DFT results

SiH2OC(CF3)(CHC(CF3)(O)) adsorbate on Ir(111)
functional: rev-vdW-DF2
remark: a pose with a barely broken bond is lower; some starts fell apart, so it may be short-lived
shortest bond from adsorbate O to surface Ir: 2.03 Å
shortest bond from adsorbate C to surface Ir: 2.15 Å
shortest bond from adsorbate Si to surface Ir: 2.35 Å
longest O-C bond length within the adsorbate: 1.38 Å
longest C-C bond length within the adsorbate: 1.54 Å
O-Si bond length within the adsorbate: 1.69 Å